Simulation summary

C16H4Br4N4 (P-1, no. 2)
functional: PET-MAD-S 1.6+D3(BJ) (machine-learned potential)
cell volume per atom: 14 A^3/atom